* GaHfNI in Cmcm: r2SCAN+rVV10 net magnetic moment μ 0.0 Bohr magnetons per atom
* Tl2GeCl6 in Fm-3m: r2SCAN+rVV10 calculated band gap 2.0 eV
* Na₂Li₂Ca₈BiSb₃O₄ in Pmmm, carriers: both: HSE06 with spin-orbit coupling where it matters, over all directions me* 0.20 m_0
* Nd₂MgO₃ in Immm: PBEsol compression modulus 135 GPa
* niobium iron antimonide half-Heusler, carriers: electrons: PBEsol, with the gap widened to HSE06's high-frequency dielectric constant with the band gap corrected to the HSE06 value 19.0, static dielectric constant ε0 with a scissor correction to the HSE06 gap 37.4
* BaNi2 in P21/m: r2SCAN+rVV10, quasi-harmonic to first order r2SCAN average linear TEC in the range 300–1000 K 10.9 ppm/K, constant-volume thermal pressure coefficient at 300 K from the r2SCAN functional 0.58 MPa/K, thermodynamic Gruneisen parameter γth at T = 300 K from the r2SCAN meta-GGA 0.40, vdW-corrected r2SCAN CLTE at T = 300 K, averaged over the three axes 10 ppm/K
* Mg₃NiSi₂O₈ (01-12) in R-3m: r2SCAN+U ionisation energy 7.6 eV
* Cd₂AuGaTe₄ in I-42m: r2SCAN formation energy from the elements -0.4 eV/atom
* NaLaAlSbO6 in R3: r2SCAN V/N 11 A^3/atom
* KAu4Ga6 in I4/mmm: r2SCAN net magnetic moment μ 0.0 Bohr magnetons per atom
* BeCP₂ in I-42d: r2SCAN formation energy from the elements 0.0 eV/atom
* MgSb₂Te₄ in R-3m: r2SCAN+rVV10 compression modulus 33 GPa
* Sr₃Cu₂O₅ in Immm: r2SCAN+U phonon mean free path at 50% cumulative lattice thermal conductivity at 300 K (BTE, r2SCAN+U) 27.4 nm, r2SCAN+U BTE 4ph share of heat-carrying phonon scattering at T = 300 K 4.8 %
* polonium dioxide (PoO₂) in Pbca: r2SCAN formation energy from the elements -1.1 eV/atom [measured: PoO2 (Fm-3m): formation enthalpy -60 kcal/mol (298 K)]
* CaN4 in Pnma: r2SCAN formation energy from the elements -0.3 eV/atom
* MgCuP in F-43m: r2SCAN net magnetic moment μ 0.0 Bohr magnetons per atom
* In₂TeSe₂ in I4₁md: r2SCAN+rVV10 lattice thermal conductivity along the a axis at 300 K from the Boltzmann transport equation with r2SCAN 1.23 W m⁻¹ K⁻¹, phonon thermal conductivity along b at 300 K from r²SCAN Boltzmann transport calculations 1.23 W m⁻¹ K⁻¹, κL along c at 300 K (r2SCAN-BTE) 1.20 W m⁻¹ K⁻¹, phonon mean free path at 50% cumulative lattice thermal conductivity at 300 K (BTE, r2SCAN) 43.2 nm, isotopically pure average lattice thermal conductivity at 300 K (r2SCAN, BTE) 1.23 W m⁻¹ K⁻¹, τ_4ph⁻¹/τ_tot⁻¹ for heat-carrying modes (r2SCAN-BTE, T = 300 K) 23.7 %
* Pd₂Cu₃ in C2/m: r2SCAN calculated band gap 0.0 eV
* Ba₂GeP₄ in I-42d: r2SCAN formation energy from the elements -0.9 eV/atom
* TlYTe₄ in P4/mcc: G0W0 from r2SCAN, with spin-orbit coupling where it matters, at 300 K conduction-band density of states mass from G₀W₀ 1.89 m_0
* potassium sodium niobate (KNaNb₂O₆) in R3: r2SCAN highest piezoelectric coupling k² for thickness-longitudinal vibration 55.4 %, largest e33 over all crystal orientations 7.72 C/m², highest longitudinal piezoelectric g constant 107.6 mV m/N, dh 18.8 pC/N, minimum principal converse piezoelectric coefficient d with the field along the polar axis 3.0 pC/N, k²_max (thickness-shear mode) 92.3 %
* lithium azide (LiN₃) in C2/m: r2SCANh net magnetic moment μ 0.0 Bohr magnetons per atom
* SrCaZnP₂ in Cmc2₁: HSE06 V/N 24 A^3/atom
* LiC₅ in Cmmm, spin-orbit: if heavy: r2SCAN with the coupling to phonons Sommerfeld coefficient γ (r2SCAN, SOC-corrected where applicable) 3.20 mJ/(mol K²)